1. anatase O2Ti, Mn replacing Ti, charge 0, spin 3/2, about D2d symmetry, nucleus: Ti with 6 O at 1.91 to 1.99 Å, 3.02 Å from the atom with the most spin, mean of 4 alike: r2SCAN on HSE06 geometries (remark: not checked against measurements) quadrupole coupling eQVzz/h of ⁴⁷Ti 7.76 MHz